PBEsol on HSE06 geometries run on hexagonal lanthanum(III) oxide [P-3m1], (Zr_La + O_i) complex, charge 0, spin 1/2, about Cs symmetry, nucleus: La with 7 O at 2.37 to 2.72 Å, 2.42 Å from the atom with the most spin (remark: this charge is never the stable one; the isotropic part lacks core polarization) finished: isotropic ¹³⁹La hyperfine coupling a = 58.0 MHz, axial ¹³⁹La hyperfine coupling b (A∥ = a + 2b) = 23.5 MHz
DD-PBE0 on HSE06 geometries run on ordered Hf0.5Zr0.5O2 [Pc], (La_Hf + Y_Hf) complex, polar orthorhombic phase, Hf and Zr in alternate (001) planes, charge -1, spin 1/2, about C1 symmetry, nucleus: La with 8 O at 2.29 to 2.98 Å, part of the defect, 2.29 Å from the atom with the most spin (remark: this charge is never the stable one; the isotropic part lacks core polarization) finished: isotropic ¹³⁹La hyperfine coupling a = 127 MHz, axial ¹³⁹La hyperfine coupling b (A∥ = a + 2b) = 53.1 MHz
r2SCAN on HSE06 geometries run on monoclinic ZrO2 [P21/c], La on Zr's site next to a vacancy of O, charge -2, spin 1/2, on the O site with 3 Zr at a mean 2.09 Å, about C1 symmetry, nucleus: La with 7 O at 2.26 to 3.16 Å, part of the defect, 3.57 Å from the atom with the most spin (remark: hardly checked against measurements for such a metal; the isotropic part lacks core polarization) finished: isotropic ¹³⁹La hyperfine coupling a = 6.95 MHz, axial ¹³⁹La hyperfine coupling b (A∥ = a + 2b) = 6.58 MHz
PBEsol on HSE06 geometries run on tetragonal zirconium(IV) silicate [I41/amd], (La_Zr + H_i) complex, charge -1, spin 1/2, about C1 symmetry, nucleus: La with 8 O at 2.31 to 2.57 Å, part of the defect, 3.74 Å from the atom with the most spin (remark: hardly checked against measurements for such a metal; this charge is never the stable one; the isotropic part lacks core polarization) finished: isotropic ¹³⁹La hyperfine coupling a = 0.20 MHz, axial ¹³⁹La hyperfine coupling b (A∥ = a + 2b) = 0.42 MHz
DD-PBE0 on HSE06 geometries run on m-hafnium dioxide, (La_Hf + Zr_Hf) complex, charge +2, spin 3/2, about C1 symmetry, nucleus: La with 7 O at 2.34 to 2.42 Å, part of the defect, 4.31 Å from the atom with the most spin (remark: the isotropic part lacks core polarization) finished: isotropic ¹³⁹La hyperfine coupling a = 67.1 MHz, axial ¹³⁹La hyperfine coupling b (A∥ = a + 2b) = -10.2 MHz
r2SCAN on HSE06 geometries run on α-Al2O3 [R-3c], La on Al's site next to Mg on Al's site, charge 0, spin 1/2, about C1 symmetry, nucleus: La with 10 O at 2.14 to 3.01 Å, part of the defect, 4.1 Å from the atom with the most spin (remark: the isotropic part lacks core polarization) finished: isotropic ¹³⁹La hyperfine coupling a = 64.1 MHz, axial ¹³⁹La hyperfine coupling b (A∥ = a + 2b) = 66.5 MHz